Calculated properties

According to r²SCAN, the tetragonal Ti1 W3(0 0 1) surface in P4/mmm (TiW termination above 2 W) has a work function φ of 3.86 eV.
According to r²SCAN, the orthorhombic La3 Pd4 Si4(1 1 4) surface in Immm (Si termination above Si and LaPd) has a work function φ of 3.54 eV.
According to r²SCAN, the (110) surface of Ag4TeSe5 in I4/m (ending in AgSe over Se) has a work function φ of 4.96 eV.
According to r²SCAN, the hexagonal Nb3 Ni1 S6(10-11) surface in P6322 (a half-occupied layer of Nb termination above S, S, Nb, S and Ni) has a work function φ of 4.46 eV.
At the r²SCAN level, the cubic Ho1 Tl3(1 1 1) surface in Pm-3m (Ho1 Tl3 termination above Ho1 Tl3) shows a work function φ of 3.81 eV.
At the r²SCAN level, the hexagonal Mg17 Sr2(0001) surface in P63/mmc (Sr2Mg6 termination above Mg) shows a work function φ of 3.54 eV.
According to r²SCAN, the cubic Ca6 In1 O8(1 1 0) surface in Fm-3m (2 O termination above 4 Ca) has a work function φ of 3.92 eV.
At the r2SCAN+rVV10 level, the monoclinic La6 Sb5 Te1(1 0 -1) surface in C2/m (La6 Sb5 Te1 termination above La6 Sb5 Te1) shows a work function φ of 3.45 eV.
According to r²SCAN, the (11-20) surface of La10Si8O3 in P6/mmm (ending in half a plane of Si over La4Si2O) has a work function φ of 3.31 eV.
According to r²SCAN, the tetragonal Mn1 Si2(1 0 1) surface in P4/mmm (Si termination above Mn) has a work function φ of 4.35 eV.
According to r²SCAN, the tetragonal Ca1 In1(1 0 1) surface in I4/mmm (2 In termination above Ca) has a work function φ of 3.34 eV.
At the r2SCAN+rVV10 level, the (110) surface of Sr3InO in Pm-3m (ending in SrInO over 2 Sr) shows a work function φ of 3.01 eV.
At the r²SCAN level, the C40 NbSi2(10-10) surface (Nb termination above 2 Si) shows a work function φ of 3.52 eV. As measured, NbSi2 (P6222) has a work function of 4.19 eV (298 K).
At the r²SCAN level, the orthorhombic B2 C2 Mo3 Ta1(0 1 1) surface in Amm2 (B termination above B and Ta) shows a work function φ of 4.32 eV.
According to r²SCAN, the orthorhombic Cu1 In1 S4 Ti1(0 0 1) surface in Imma (a half-occupied layer of Cu termination above Ti2S4) has a work function φ of 4.98 eV.
According to r2SCAN+rVV10, the (101) surface of TbZrSb in I4/mmm (ending in half a plane of Zr over Tb) has a work function φ of 3.05 eV.
At the r2SCAN+rVV10 level, the monoclinic Nb1 S4 W1(0 0 1) surface in Pm (2 S termination above NbW) shows a work function φ of 6.12 eV.
According to r²SCAN, the tetragonal Al5 Rh4 Ru1(0 0 1) surface in P4/mmm (Al termination above Ru) has a work function φ of 2.87 eV.
At the r²SCAN level, the tetragonal As4 Cu2 Sc1 Y1(1 0 2) surface in P4mm (a half-occupied layer of As termination above ScCu) shows a work function φ of 4.20 eV.
According to r²SCAN, the tetragonal Co4 Fe3 Ga1(0 0 1) surface in P4/mmm (2 Co termination above 2 Fe) has a work function φ of 4.06 eV.
According to r²SCAN, the tetragonal Au2 Ge2 Sr1(0 0 1) surface in I4/mmm (a half-occupied layer of Au termination above Ge) has a work function φ of 4.66 eV.
At the r²SCAN level, the rhombohedral C1 O1 Ti2(0001) surface in R3m (O termination above Ti) shows a work function φ of 6.29 eV.
At the r²SCAN level, the B2 VRu(1 0 0) surface in Pm-3m (Ru termination above V) shows a work function φ of 4.10 eV.
According to r²SCAN, the orthorhombic Al2 Fe3 Si4(0 0 1) surface in Cmcm (Al termination above Fe) has a work function φ of 3.94 eV.
According to r²SCAN, the tetragonal Ga1 V1(1 0 1) surface in P4/mmm (Ga1 V1 termination above Ga1 V1) has a work function φ of 4.57 eV.
At the r²SCAN level, the triclinic Al2 Co3 Si3(0 0 1) surface in P-1 (Al termination above Co and Si) shows a work function φ of 4.47 eV.
According to r2SCAN+rVV10, the monoclinic Ba1 Bi2 Pd2(0 0 1) surface in P21/m (a half-occupied layer of Ba termination above Pd) has a work function φ of 1.82 eV.
At the r²SCAN level, the monoclinic Ge1 Ni2 Si1(1 0 0) surface in P21/m (Ge termination above Ni) shows a work function φ of 4.71 eV.
According to r²SCAN, the orthorhombic Ir2 La1 Si1(1 0 0) surface in Cmcm (Ir2 La1 Si1 termination above Ir2 La1 Si1) has a work function φ of 3.89 eV.
At the r²SCAN level, the monoclinic Cu2 Sc2 Zn3(2 0 -1) surface in C2/m (Sc termination above Sc) shows a work function φ of 3.08 eV.
According to r²SCAN, the (10-10) surface of Mg2Pd3Cu in P-3m1 (ending in half a plane of PdCu over MgPd) has a work function φ of 4.29 eV.
According to r²SCAN, the half-Heusler TaCoSn(3 1 1) surface in F-43m (Co termination above Ta) has a work function φ of 3.74 eV.